{"compound": "glassy InGaZnO4", "system": "Ga atom (bonded to 4 O; 3.66 Å from the defect) at interstitial H (charge -1; as a hydroxyl; nearest metals Zn at 2.4 Å, Zn at 2.5 Å, Ga at 2.5 Å, Ga at 2.5 Å and In at 2.8 Å)", "method": "r2SCAN", "remark": "such values missed their lab check; a learned potential made the glass; metals trap two of the electrons, and in HSE06 such forms are almost never as stable as charge +1", "quadrupole coupling C_Q of ⁷¹Ga [MHz]": -13.1, "field-gradient asymmetry η": 0.88}